First-principles data

* pyrite-type lead(IV) oxide: HISS calculated largest spacing between adjacent energy levels near the Fermi level 0.847 eV, calculated gap between the highest occupied and lowest unoccupied levels 0.847 eV [expt.: PbO2 (β, P42/mnm): optical gap = 1.7 eV]
* ramsdellite titania (space group #62), Ag_{Ti}, substituted fraction x = 1/8: revM06 calculated largest spacing between adjacent energy levels near the Fermi level 3.439 eV, calculated gap between the highest occupied and lowest unoccupied levels 3.439 eV, total spin magnetic moment of the cell 1 μ_B, largest single-site spin moment (m_max) 0.502 μ_B [expt.: undoped TiO2 (anatase, I41/amd): band gap = 3.23 eV]
* orthorhombic Mg3WN4 (space group #31), Ta_{W}, substituted fraction x = 1/4: DFT (r2SCAN) calculated largest spacing between adjacent energy levels near the Fermi level 3.896 eV, calculated gap between the highest occupied and lowest unoccupied levels 0.000 eV
* CdAs2 (space group Pna21): DFT (LDA) calculated largest spacing between adjacent energy levels near the Fermi level 0.799 eV, calculated gap between the highest occupied and lowest unoccupied levels 0.799 eV [expt.: CdAs2 (I4122): band gap = 1.0 eV (298 K)]